Simulation summary

Task: estimate the r²SCAN+rVV10 and HSE06 result for NbSeI (space group R3m).
Answer: strongest infrared line 150 cm-1, strongest infrared line's intensity 40.4 km/mol, total infrared intensity 136 km/mol and highest polar longitudinal frequency 311 cm-1

Task: estimate the r²SCAN+rVV10 and r²SCAN result for TlHgAsS3 (space group Cmce, #64).
Answer: strongest infrared line 312 cm-1, strongest infrared line's intensity 298 km/mol, total infrared intensity 1795 km/mol and highest polar longitudinal frequency 383 cm-1

Q: What does r2SCAN give for Ca2HfO4 (space group Pbam, #55)?
A: The strongest infrared line is 290 cm-1, the strongest infrared line's intensity is 1813 km/mol, the total infrared intensity is 5645 km/mol and the highest polar longitudinal frequency is 644 cm-1.

Task: estimate the r²SCAN and HSE06 result for Ag2Cu2TeO6 (space group C2/m, #12).
Answer: strongest infrared line 419 cm-1, strongest infrared line's intensity 1526 km/mol, total infrared intensity 5094 km/mol and highest polar longitudinal frequency 660 cm-1

Task: estimate the r2SCAN result for KF (space group Pm-3m).
Answer: strongest infrared line 164 cm-1, strongest infrared line's intensity 312 km/mol, total infrared intensity 312 km/mol and highest polar longitudinal frequency 323 cm-1
As measured, KF (Fm-3m) has a zone-centre LO phonon of 330 cm⁻¹.

Task: estimate the r2SCAN result for AgB4O6F (space group C2).
Answer: strongest infrared line 1245 cm-1, strongest infrared line's intensity 3126 km/mol, total infrared intensity 10452 km/mol and highest polar longitudinal frequency 1550 cm-1

Q: What does r2SCAN give for Hf3TiO8 (space group I-42m)?
A: The strongest infrared line is 538 cm-1, the strongest infrared line's intensity is 5395 km/mol, the total infrared intensity is 14004 km/mol and the highest polar longitudinal frequency is 792 cm-1.

Task: estimate the r²SCAN+U and HSE06 result for Li2Mn(SO4)2 (lithium manganese sulfate) (space group P2_1/c, #14).
Answer: strongest infrared line 1097 cm-1, strongest infrared line's intensity 1752 km/mol, total infrared intensity 7885 km/mol and highest polar longitudinal frequency 1234 cm-1

Q: What does r²SCAN+rVV10 and r²SCAN give for CsErCdTe3 (space group Cmcm, #63)?
A: The strongest infrared line is 96 cm-1, the strongest infrared line's intensity is 246 km/mol, the total infrared intensity is 710 km/mol and the highest polar longitudinal frequency is 176 cm-1.

Q: What does r2SCAN give for Ba6Mg7H26 (space group Immm, #71)?
A: The strongest infrared line is 690 cm-1, the strongest infrared line's intensity is 13041 km/mol, the total infrared intensity is 83853 km/mol and the highest polar longitudinal frequency is 1380 cm-1.

Task: estimate the r²SCAN+U and HSE06 result for CaMn2F6 (space group P4_2/mnm, #136).
Answer: strongest infrared line 295 cm-1, strongest infrared line's intensity 763 km/mol, total infrared intensity 2345 km/mol and highest polar longitudinal frequency 501 cm-1

Task: estimate the r2SCAN result for Ba2AlSbO6 (space group Fm-3m, #225).
Answer: strongest infrared line 306 cm-1, strongest infrared line's intensity 6571 km/mol, total infrared intensity 8610 km/mol and highest polar longitudinal frequency 675 cm-1